Calculated properties

r2SCAN+rVV10 predicts that the etch step (*Ge)SiF3 → *GeF + SiF2(g) (SiF2 leaving) on H-covered Ge(111) with one adatom bound to each topmost Ge (supercell cross-section 1.25 nm²) has a new Ge-F bond length in the product of 1.77 Å.